transition-state theory on optB88-vdW//r²SCAN+rVV10 gives the reaction C6H5FN* + H* → FC6H4NH2 at a full inhibitor layer of FC6H4NH2 (bound by FC6H4NH2 + OH* → C6H5NF* + H2O; 3.3 per nm²) on amorphous HfO2 with 6.7 OH per nm² (1.19 nm² cell) (remark: r2SCAN+rVV10 missed its lab check on layers' densities and losses; one patch of a glass that a learned potential made; with estimated vibrations) a log10 of the forward rate constant in s⁻¹ at 250 °C of 3.9.